Computed values

When orthorhombic lithium neodymium sulfide (LiNd2S3) (space group Immm, No. 71) is calculated with r²SCAN, the reflectance contrast between polarisations at 633 nm is 19 points, the avg. imaginary dielectric constant from band-to-band transitions (800–2500 nm) is 0.6, the volume-normalized absorption cross-section of a small spherical particle in water, averaged over λ = 700–1350 nm is 26.4 μm² per μm³ and the volume-normalized absorption cross-section of a small spherical particle in water, averaged over λ = 400–700 nm is 5.7 μm² per μm³.
When orthorhombic sodium palladium phosphide (Na2PdP) (space group Cmcm, No. 63) is calculated with r²SCAN, the reflectance contrast between polarisations at 633 nm is 31 points.
When Bi12SbO20 (space group I23) is calculated with r²SCAN, the reflectance contrast between polarisations at 633 nm is 0 points, the avg. imaginary dielectric constant from band-to-band transitions (800–2500 nm) is 1.3, the volume-normalized absorption cross-section of a small spherical particle in water, averaged over λ = 700–1350 nm is 3.72 μm² per μm³ and the volume-normalized absorption cross-section of a small spherical particle in water, averaged over λ = 400–700 nm is 0.9 μm² per μm³.
We ran r²SCAN+rVV10 on trigonal scandium hafnium nitride (ScHf2N3) (space group P-3m1, No. 164) and found that its reflectance contrast between polarisations at 633 nm is 5 points.